r²SCAN predicts that an In atom (bonded to 4 O; to 5 O without the defect; 2.47 Å from the defect) at an O vacancy (charge +2; the missing O was bonded to 4 In; nearest metals In at 2.0 Å, In at 2.5 Å, In at 2.9 Å, In at 3.0 Å and Zn at 3.2 Å) in a-InZnO (In:Zn = 5:1) (remark: such values missed their lab check, which had only other elements; a learned potential made the glass; includes a lasting rearrangement of the glass) has a C_Q(¹¹⁵In) of 187 MHz and an EFG tensor asymmetry of 0.50.
HSE06 on r2SCAN geometries predicts that an In atom (bonded to 5 O at 2.02 to 2.30 Å) in a-InZnO (In:Zn = 2:1) (defect-free, quenched sample 7) (remark: such values missed their lab check, which had only other elements; a learned potential made the glass) has a C_Q(¹¹⁵In) of -225 MHz.